Simulation summary

Q: What does r²SCAN give for Co at the (20-21)[1-210] symmetric tilt grain boundary in hcp Ru (most stable site, one solute atom per 0.72 nm²)?
A: The distance between the cobalt solute and its closest ruthenium neighbor is 2.33 Å, the Q_Bader(Co solute) is 0.14 e, the Hirshfeld-partitioned magnetic moment of solute Co is 1.49 μ_B and the V_Vor(Co solute) is 13.4 Å^3.

Task: estimate the r2SCAN+rVV10 result for wurtzite GaN with Ca on 8.33% of the cation sites and Zr on 8.33% of the cation sites ((0001) film at +2% biaxial strain, one quasi-random Ga40Ca4Zr4N48 cell).
Answer: Bader charge of Ga (average) 1.64 e, Bader charge of Ca (average) 1.47 e, Bader charge of Zr (average) 2.32 e and Bader charge of N (average) -1.68 e

Task: estimate the HSE06 (partly with r2SCAN force constants) + T-matrix and Boltzmann transport result for Na on Zn's site in ZnInGaO4 in R3m (ordered model, charge -1, no free-carrier scattering, 1e20 defects/cm³) (remark: the same calculation in r2SCAN missed its lab check on dopants that give free carriers; the defect's scattering is probably a little low; the change in the bonds probably reaches beyond the atoms calculated; the real, disordered material conducts heat much less well).
Answer: average phonon-defect scattering rate at 0.5 THz due to force-constant changes only 0.011 ns⁻¹, average phonon-defect scattering rate at 1 THz due to force-constant changes only 0.16 ns⁻¹, average phonon-defect scattering rate at 1.5 THz due to force-constant changes only 1.0 ns⁻¹, average phonon-defect scattering rate at 2 THz due to force-constant changes only 3.4 ns⁻¹, average phonon-defect scattering rate at 3 THz due to force-constant changes only 38 ns⁻¹ and average phonon-defect scattering rate at 4 THz due to force-constant changes only 31 ns⁻¹

Task: estimate the B2GP-PLYP-D3(BJ)//ωB97X-D3(BJ) result for the gas-phase dissociative ionization e⁻ + MoCl4(PMe3) → MoCl3(PMe3)⁺ + Cl + 2 e⁻ (remark: not checked against measurements).
Answer: 0 K thermochemical threshold energy 9.88 eV

Q: What does HSE06 ΔSCF give for a Hf atom (bonded to 6 O at 1.98 to 2.22 Å; 2.3 Å from the defect's centre; 3.7 Å into the amorphous HfO2 from the interface) at an O vacancy (charge +2; 4.1 Å into the amorphous HfO2 from the interface) in a stack of amorphous HfO2 on amorphous Al2O3 (remark: atoms' shifts narrowly missed their lab check; one small model of the interface; the frozen core made Hf's shifts 21% too large in test molecules)?
A: The Hf 4f binding energy shift relative to the average inside the defect-free amorphous HfO2 is 0.58 eV.

Q: What does ωB97M-V//ωB97X-D3(BJ) give for gaseous MoCp(CO)3 (name: tricarbonyl(cyclopentadienyl)molybdenum) (remark: spin-contaminated)?
A: The energy change of the cation on relaxation from the neutral geometry is -0.53 eV.

Task: estimate the r²SCAN result for an O atom (bonded to 1 In and 3 Zn; 3.53 Å from the defect) at interstitial H (charge -1; as a hydroxyl; nearest metals In at 2.6 Å, In at 2.7 Å, In at 2.8 Å, In at 2.8 Å and Zn at 3.1 Å) in amorphous oxide with a metal composition of In:Ga:Zn = 4:2:3 (remark: such values missed their lab check; a learned potential made the glass; it may ionize in a larger cell; metals trap two of the electrons, and in HSE06 such forms are almost never as stable as charge +1; includes a lasting rearrangement of the glass).
Answer: electric quadrupole coupling constant C_Q of the O-17 nucleus 3.06 MHz and asymmetry parameter η of the electric field gradient tensor 0.34

Q: What does ωB97M-V//r2SCAN+rVV10 give for Si(nPr)Cl3 adsorbed on 4H-SiC(0001), with one OH on each top Si atom (not dissociated, surface concentration 1.02E14 cm-2) (remark: not checked against measurements; an idealized termination)?
A: The adsorption energy E_ads (negative = exothermic) is -0.61 eV.

Q: What does r2SCAN ΔSCF give for a N atom occupying an As lattice site adjacent to a missing As atom in zinc-blende GaAs (charge +1, atom: As with 4 Ga at 2.45 to 2.51 Å, 3.9 Å from the defect) (remark: such values missed their lab check; one k-point can split like atoms by about 0.3 eV)?
A: The EB(As 3d) − EB(As 3d, perfect crystal) is 0.40 eV, the initial-state term of ΔEB(As 3d) (defective minus perfect crystal) is 0.43 eV and the screening contribution to the As 3d binding-energy shift with respect to the pristine crystal is -0.03 eV.

Q: What does DD-PBE0 on HSE06 geometries give for interstitial As in diamond cubic Si in Fd-3m (charge 0, spin 1/2, about Cs symmetry)?
A: The net unpaired spin on all arsenic atoms combined is 0.38 electrons and the net unpaired spin on all silicon atoms combined is 0.62 electrons.

Q: What does HSE give for oxygen vacancy in TaN(001)/a-Al2O3/TaN(001) stack (+4.8 O/nm²) (site coordinated to 1 Al and 1 Ta, 2.0 Å from the electrode's surface plane at interface 2, 8.0×10¹³ cm⁻²) (remark: one site in one model; only metastable here; includes a wider rearrangement of the stack; only its sign was checked against measurements)?
A: The ΔΦB,n (> 0 when the effective work function increases) is 0.04 eV.

Q: What does GGA-PBEsol give for a single Rh adatom on α-cristobalite SiO2(101) with 2.4 OSiMe3 and 2.4 OH per nm² (without surface reaction) (remark: the same calculation in r2SCAN+rVV10 missed its lab check; an atom lies within the surface; rests on an intact structure that is metastable against reacting with the surface)?
A: The binding energy relative to the free atom (positive = bound) is 2.56 eV.

Task: estimate the r2SCAN-D4//ωB97X-D3(BJ) result for the gas-phase dissociation AlMeBr → AlBr + CH3 (remark: not checked against measurements).
Answer: energy required to break the bond at T = 0 K 1.61 eV

Task: estimate the r2SCAN with HSE06 band edges result for a Pd atom occupying a Si lattice site in sinoite (Si2ON2) (Δμi = 0 for all elements, relative to the elemental phases) (remark: not converged with the cell's size; not checked against measurements).
Answer: formation energy ΔEf with the Fermi level at the center of the bandgap 8.37 eV and stable charge state q at midgap EF -1 e

Task: estimate the RPBE + transition-state theory with a kT/h prefactor result for a near-interface Si dangling bond with two Si and one O back-bonds at SiO2 on Si-strained Si0.75Ge0.25(001) (0.7 Å into the Si0.75Ge0.25 from interface 2, total charge 0, reaction: Si-H + HF → Si-F + H2) (remark: one path at one site in one model; an end point may not be fully relaxed; not checked against measurements).
Answer: order of magnitude, log10(k/s⁻¹), of the forward rate with zero-point vibrational energy correction at 125 °C -0.8 and order of magnitude, log10(k/s⁻¹), of the forward rate with zero-point vibrational energy correction at 400 °C 5.0

Task: estimate the B2GP-PLYP-D3(BJ)//ωB97X-D3(BJ) result for electron-impact ion-pair formation from gas-phase B(NH2)2 yielding B(NH2)⁺ and NH2⁻ (remark: not checked against measurements).
Answer: 0 K thermochemical threshold energy 12.17 eV

Task: estimate the rev-vdW-DF2//r2SCAN+rVV10 result for an inhibitor layer of pentanenitrile (bound by BuCN + H* → C5H10N*) on non-crystalline HfO2 with 6.7 surface OH groups per square nanometer (1.19 nm² supercell) (remark: r2SCAN+rVV10 missed its lab check on layers' densities and losses; one patch of a glass that a learned potential made; this layer may not form).
Answer: saturation coverage, until sites run out or further molecules gain over 0.5 eV less than the first 4.2 molecules per nm²

Task: estimate the BEEF-vdW on rescaled rev-vdW-DF2 geometries result for Ni in place of one Cu atom 1.8 Å below the Cu(100) surface (remark: the same calculation in rev-vdW-DF2 missed its lab check on pure metals).
Answer: energy change on replacing one Cu with Ni (solid Cu and ferromagnetic solid Ni reservoirs) -0.02 eV and segregation energy E_seg with respect to the same type of site at a depth of 5.4 Å (negative if this site is favoured) 0.00 eV

Q: What does ωB97M-V//ωB97X-D3(BJ) give for the gas-phase dissociation AuMe(PF3)⁻ → Au(PF3) + CH3⁻ (remark: not checked against measurements)?
A: The fragmentation energy at 0 K is 3.73 eV.

Q: What does rev-vdW-DF2 give for OH at the Se site of a free-standing CdI2-type (1T) PtSe2 monolayer (remark: its spin or shape changed in this method; not checked against measurements)?
A: The formation energy when neutral (from O2 gas, H2 gas and solid Se) is -0.52 eV.

Q: What does CCSD(T)//ωB97X-D3(BJ) give for the gas-phase dissociative electron attachment e⁻ + nPrNH2 → NH2CH2CH2⁻ + CH3 (parent molecule: propylamine) (remark: not checked against measurements)?
A: The 0 K thermochemical threshold energy is 3.48 eV.

Q: What does RPBE//PBE0-D3(BJ) give for the gas-phase reaction MeCpH → MeCp + H (MeCpH: 1-methylcyclopentadiene)?
A: The 298 K enthalpy of reaction is 310.5 kJ/mol.

Q: What does transition-state theory on RPBE with r2SCAN+rVV10's prefactor give for an isolated aluminum adatom at an A step on Al(111) (remark: the same calculation in r2SCAN+rVV10 missed its lab check on barriers)?
A: The Γ_edge per path for hops along the step foot at 25 °C is 9e+06 s⁻¹, the Γ_edge per path for hops along the step foot at 100 °C is 1.3e+08 s⁻¹, the Γ_edge per path for hops along the step foot at 250 °C is 2.8e+09 s⁻¹ and the Γ_edge per path for hops along the step foot at 400 °C is 1.5e+10 s⁻¹.

Q: What does r²SCAN give for a vacancy of Ta in amorphous Ta75Si25 (mean over sites) (remark: not checked against measurements; a learned potential made the glass; sites were chosen for an easy hop of the host's atom)?
A: The ΔE‡ for a neighboring Ta atom hopping into the vacancy is 0.48 eV.